Simulation summary

r2SCAN meta-GGA run on Sc3Ti3N5 (R3m) finished: modulus of rigidity = 135 GPa, Young's modulus = 335 GPa
r2SCAN+rVV10 run on TlIn(BO₃)₂ (R3̄, rhombohedral) finished: electron density-of-states effective mass = 0.49 m₀, hole density-of-states effective mass = 5.04 m₀, smallest vertical gap to the next band up among states near the conduction band edge = 3.89 eV, lightest principal electron mass = 0.40 m₀, electron effective mass in the heaviest direction = 0.79 m₀, energy separation between the CBM and the opposite-spin conduction band edge = 0.00 eV